Calculated properties

| Formula | Case | Method | Remark | Thermochemical threshold energy at 0 K [eV] |
|---|---|---|---|---|
| the gas-phase dissociative electron attachment e⁻ + MgI → Mg + I⁻ | - | ωB97M-V//ωB97X-D3(BJ) | not checked against measurements | -1.25 |
| the gas-phase dissociative electron attachment e⁻ + AlFI → AlI + F⁻ | - | B2GP-PLYP-D3(BJ)//ωB97X-D3(BJ) | not checked against measurements | 1.35 |
| gas-phase DEA reaction PH(CF3) + e⁻ → P(CF3) + H⁻ | - | CCSD(T)//ωB97X-D3(BJ) | not checked against measurements | 2.53 |
| the gas-phase dissociative electron attachment e⁻ + As(NH2)3 → As(NH2)2⁻ + NH2 | - | ωB97M-V//ωB97X-D3(BJ) | not checked against measurements | 2.38 |
| the gas-phase ion-pair formation e⁻ + SnF2Br2 → SnFBr2⁺ + F⁻ + e⁻ | - | PBE0-D3(BJ)//ωB97X-D3(BJ) | not checked against measurements | 9.86 |
| gas-phase dissociative ionization e⁻ + Pd(acac) → Pd⁺ + acac + 2 e⁻ | acac: acetylacetonato | ωB97M-V//ωB97X-D3(BJ) | not checked against measurements | 10.67 |
| the gas-phase dissociative electron attachment e⁻ + WOBr4 → WBr4⁻ + O | - | PBE0-D3(BJ)//ωB97X-D3(BJ) | not checked against measurements | 3.48 |
| dissociative (e,2e) reaction of gas-phase VO2Br leading to neutral VO2 and the Br⁺ ion | - | CCSD(T)//ωB97X-D3(BJ) | not checked against measurements; some of this molecule's thresholds have a large triples correction | 15.57 |
| the gas-phase dissociative ionization e⁻ + RhCl(NH2) → Rh(NH2) + Cl⁺ + 2 e⁻ | - | PBE0-D3(BJ)//ωB97X-D3(BJ) | not checked against measurements; a ground state's spin is unsure | 16.41 |
| the gas-phase dissociative electron attachment e⁻ + CF3CHF → CF3CH + F⁻ | parent molecule: 1,2,2,2-tetrafluoroethyl radical | CCSD(T)//ωB97X-D3(BJ) | not checked against measurements | 1.78 |
| gas-phase ion-pair formation e⁻ + Mo(NtBu)(OH)2 → Mo(NtBu)(OH)⁺ + OH⁻ + e⁻ | - | r2SCAN-D4//ωB97X-D3(BJ) | not checked against measurements; a ground state's spin is unsure | 9.41 |
| gas-phase ion-pair formation e⁻ + HfCp2Me2 → HfCpMe2⁺ + Cp⁻ + e⁻ | - | ωB97M-V//ωB97X-D3(BJ) | not checked against measurements | 8.68 |
| the gas-phase ion-pair formation e⁻ + MoCp(NH2) → Mo(NH2)⁺ + Cp⁻ + e⁻ | - | r2SCAN-D4//ωB97X-D3(BJ) | not checked against measurements | 8.68 |
| dissociative (e,2e) reaction of gas-phase ZrH2F leading to neutral ZrH2 and the F⁺ ion | - | PBE0-D3(BJ)//ωB97X-D3(BJ) | not checked against measurements | 24.17 |
| the gas-phase ion-pair formation e⁻ + Ge(SiH3)3 → Ge(SiH3)2⁻ + SiH3⁺ + e⁻ | - | CCSD(T)//ωB97X-D3(BJ) | not checked against measurements | 8.47 |
| gas-phase DEA reaction GeFCl2 + e⁻ → GeCl2 + F⁻ | - | r2SCAN-D4//ωB97X-D3(BJ) | not checked against measurements | 0.05 |
| gas-phase electron-impact dissociative ionization CHF2CF2CH2F + e⁻ → CHF2⁺ + CH2FCF2 + 2e⁻ | parent molecule: 1,1,2,2,3-pentafluoropropane | PBE0-D3(BJ)//ωB97X-D3(BJ) | - | 12.48 |
| the gas-phase ion-pair formation e⁻ + CHF2CN → CF2CN⁺ + H⁻ + e⁻ | parent molecule: difluoroacetonitrile | CCSD(T)//ωB97X-D3(BJ) | not checked against measurements | 12.90 |
| the gas-phase dissociative ionization e⁻ + GeH2Et → GeH2⁺ (as loosely held pieces) + C2H5 + 2 e⁻ | - | r2SCAN-D4//ωB97X-D3(BJ) | not checked against measurements | 10.91 |
| gas-phase DEA reaction ReO2F2 + e⁻ → ReOF2 + O⁻ | - | CCSD(T)//ωB97X-D3(BJ) | not checked against measurements; some of this molecule's thresholds have a large triples correction | 4.25 |
| the gas-phase dissociative ionization e⁻ + W(CO)5(CNMe) → W(CO)4(CNMe)⁺ + CO + 2 e⁻ | CNMe: methyl isocyanide | PBE0-D3(BJ)//ωB97X-D3(BJ) | not checked against measurements | 9.50 |
| gas-phase dissociative electron attachment e⁻ + SiH2(iPr) → SiH2 + iPr⁻ | - | CCSD(T)//ωB97X-D3(BJ) | not checked against measurements | 2.66 |
| gas-phase dissociative attachment (e + Mg(O2CH)2 → O2CH⁻ + Mg(O2CH)) | - | PBE0-D3(BJ)//ωB97X-D3(BJ) | not checked against measurements | 2.02 |
| NH3⁺ + Al⁻ ion-pair channel in gas-phase electron–Al(NH3) collisions | - | CCSD(T)//ωB97X-D3(BJ) | not checked against measurements; a structure keeps a stray imaginary mode | 10.19 |
| gas-phase dissociative electron attachment e⁻ + GeCl3(dmp) → GeCl2(dmp)⁻ (rearranged) + Cl | dmp: 3-dimethylaminopropyl | PBE0-D3(BJ)//ωB97X-D3(BJ) | not checked against measurements | 1.26 |
| gas-phase dissociative ionization e⁻ + Hf(NEt2)4 → Hf(NEt2)3 + NEt2⁺ (rearranged) + 2 e⁻ | - | ωB97M-V//ωB97X-D3(BJ) | not checked against measurements | 9.27 |
| the gas-phase dissociative electron attachment e⁻ + SeMe(CF3) → Se(CF3)⁻ + CH3 | - | B2GP-PLYP-D3(BJ)//ωB97X-D3(BJ) | not checked against measurements | -0.16 |
| gas-phase dissociative attachment (e + Si(CF3)F → CF3⁻ + SiF) | - | ωB97M-V//ωB97X-D3(BJ) | not checked against measurements | 1.29 |
| the gas-phase dissociative electron attachment e⁻ + SnF(NH2) → SnF⁻ + NH2 | - | PBE0-D3(BJ)//ωB97X-D3(BJ) | not checked against measurements | 2.10 |
| gas-phase DEA reaction TaO(OH)2 + e⁻ → Ta(OH)2 + O⁻ | - | r2SCAN-D4//ωB97X-D3(BJ) | not checked against measurements; a ground state's spin is unsure | 6.58 |
| gas-phase ion-pair formation e⁻ + TiCpH2 → TiCpH⁺ + H⁻ + e⁻ | - | B2GP-PLYP-D3(BJ)//ωB97X-D3(BJ) | not checked against measurements | 8.46 |
| gas-phase DEA reaction WO2Cl + e⁻ → WO2 + Cl⁻ | - | r2SCAN-D4//ωB97X-D3(BJ) | not checked against measurements | 1.40 |